* amorphous Si₂N₂O (1.7 NH₂/nm², 3.4 OH/nm², 3.4 NH/nm²), reaction N-H* + Hf(MeCp)2Me(OMe) → N-Hf(MeCp)2Me* + MeOH (Hf(MeCp)2Me(OMe) = methoxo(methyl)bis(methylcyclopentadienyl)hafnium), 1.18 nm² surface unit cell: HSE06-D3(BJ)//r²SCAN+rVV10 (remark: not checked against measurements; its edge-sharing tetrahedra may be unusually reactive; one patch of a glass that a learned potential made; the slab has a lower form) adsorbed-product state energy with respect to the isolated reactants -0.68 eV, reaction energy from the separated reactants to the separated products 0.03 eV, desorption energy of the gaseous by-product 0.71 eV
* amorphous SiO₂ surface with an OH density of 4.1 nm⁻², reaction O-H* + Co(iPr-amd)2 → O-Co(iPr-amd)* + HiPr-amd (Co(iPr-amd)2 = bis(N,N'-diisopropylacetamidinato)cobalt) at a full inhibitor layer of (dimethylamino)trimethylsilane (bound by SiMe3(NMe2) + H* → SiC3H9* + C2H7N; 2.8 per nm²), 1.45 nm² surface unit cell: r²SCAN+rVV10 (remark: not checked against measurements; one patch of a glass that a learned potential made; the slab has a lower form) reaction energy from the separated reactants to the separated products 0.78 eV
* amorphous HfO₂ surface with an OH density of 6.7 nm⁻², reaction [C5H7O2]* + HfCpCl3 → Cl* + [C5H7O2]Hf(C5H5)Cl2* (HfCpCl3 = trichloro(cyclopentadienyl)hafnium) at a full inhibitor layer of acetylacetone (enol) (bound by Hacac + OH* → C5H7O2* + H2O; 3.3 per nm²), less one molecule per cell,, 1.19 nm² surface unit cell: rev-vdW-DF2//r²SCAN+rVV10 (remark: not checked against measurements; in the adsorbed product the ligand only bridges to the surface; one patch of a glass that a learned potential made) adsorbed-product state energy with respect to the isolated reactants -0.28 eV
* bare TiN(100), reaction Ru(acac)2(CO)2 → Ru(acac)(CO)2* + acac* (Ru(acac)2(CO)2 = bis(acetylacetonato)dicarbonylruthenium), 1.78 nm² cell: optB88-vdW//r²SCAN+rVV10 (remark: not checked against measurements) adsorbed-product state energy with respect to the isolated reactants -3.97 eV
* clean Ru(0001), reaction RuO4 → RuO3* + O* at a full inhibitor layer of butanoic acid (bound by nPrCOOH → C4H7O2* + ½ H2; 6.3 per nm²), less one molecule per cell,, 1.57 nm² surface unit cell: r²SCAN+rVV10 (remark: not checked against measurements; the inhibitors move aside, over an unknown barrier) adsorbed-product state energy with respect to the isolated reactants -5.31 eV
* Si(100)-(2×1), with one NH2 and one H on each dimer, and every NH2 on the same side of the row, reaction Ru(tmm)(CO)3 → Ru(tmm)(CO)2* + CO (Ru(tmm)(CO)3 = tricarbonyl(trimethylenemethane)ruthenium) at a full inhibitor layer of butanethiol (bound by BuSH + NH2* → C4H9S* + NH3; 3.4 per nm²), 1.18 nm² cell: r²SCAN+rVV10 (remark: not checked against measurements) adsorbed-product state energy with respect to the isolated reactants 1.74 eV, reaction energy from the separated reactants to the separated products 1.26 eV
* clean W(110), reaction MoF6 → MoF5* + F* at a full inhibitor layer of butanal (bound by butanal → C4H7O* + ½ H2; 4.0 per nm²), 1.48 nm² surface unit cell: rev-vdW-DF2//r²SCAN+rVV10 (remark: not checked against measurements) adsorbed-product state energy with respect to the isolated reactants -1.10 eV
* amorphous WO3 with 4.1 OH per nm² (a model of tungsten's native oxide), carrying the product of O-H* + Ru(dmpd)2 → O-Ru(dmpd)* + Hdmpd, reaction Ru(dmpd)* + H2 → RuH* + Hdmpd, 1.46 nm² cell: optB88-vdW//r²SCAN+rVV10 (remark: not checked against measurements; a structure isn't fully relaxed; one patch of a glass that a learned potential made; the precursor's own reaction is doubtful) reaction energy from the separated reactants to the separated products 3.39 eV, desorption energy of the gaseous by-product 3.63 eV